First-principles data

1. low-cristobalite SiO₂(101) (single-silanol coverage: 4.9 nm⁻²), band of the Si-O stretch of OH bonded to Si (mixed with the motion of the slab's own bonds; the higher in wavenumber of 2 such; one mode per cell) at the reacting site after the step Mg-O-H* + HfCl4 → Mg-O-HfCl3* + HCl (earlier: MgCp2 binds at O-H and loses Cp as CpH, then H2O replaces the grafted group's Cp with OH, releasing CpH), 1.6 nm² cell: r2SCAN+rVV10 (remark: such values missed their lab check in r2SCAN+rVV10; the product may have lower forms) harm. freq. 985 1/cm, harmonic wavenumber after deuteration (H → D) 959 1/cm